the gas-phase dissociative electron attachment e⁻ + c-C3F6 → C3F5 (SMILES F[C]1C(F)(F)C1(F)F) + F⁻ (parent molecule: hexafluorocyclopropane) was studied in PBE0-D3(BJ)//ωB97X-D3(BJ) (remark: not checked against measurements), where its thermochemical reaction threshold ΔE(0 K) equals 1.62 eV.
Within DFT-HSE06, a Na interstitial defect in α-quartz silica (space group P3$_2$21) (charge 0, spin 1/2, about C1 symmetry, nucleus: O with 2 Si at 1.60 to 1.72 Å and 1 Na at 2.18 Å, 1.72 Å from the atom with the most spin) (remark: this charge is never the stable one) is found to have a ¹⁷O principal hyperfine coupling constant (smallest in magnitude) of -28.2 MHz, a ¹⁷O HFC principal value A$_{ii}$ (second largest in magnitude) of -28.4 MHz, a largest-magnitude principal value of the ¹⁷O hyperfine tensor of -35.9 MHz and a core correction A$_{1c}$ to the ¹⁷O Fermi-contact hyperfine coupling of 1.21 MHz.
Within r²SCAN+rVV10, sphalerite-type GaN with Sc occupying 66.7% of the cation sublattice (fully relaxed Sc$_{32}$Ga$_{16}$N$_{48}$ supercell, one special quasi-random structure) is found to have a mean Bader charge on Ga atoms of 1.59 e, a mean Bader charge on Sc atoms of 1.87 e and a mean Bader charge on N atoms of -1.77 e.
A surface Co atom (bonded to H and 9 Co; level with the adsorbate-free surface's top heavy atom; one of 2 alike) beside reacted PH3 (split into PH2 (on Co) and H (on Co)) on clean Co(0001) (adsorption density 1.19 nm⁻²) was studied in r²SCAN ΔSCF on r²SCAN+rVV10 geometries (remark: its lab check passed, but had no case like this; other products may be lower; about the mean of a spin-split line), where its XPS chemical shift of Co 2p3/2 from the substrate component equals -0.03 eV, its Co 2p3/2 core-level shift excluding final-state screening, relative to the same line of the substrate equals -0.05 eV and its final-state contribution to the Co 2p3/2 core-level shift relative to the substrate peak equals 0.02 eV.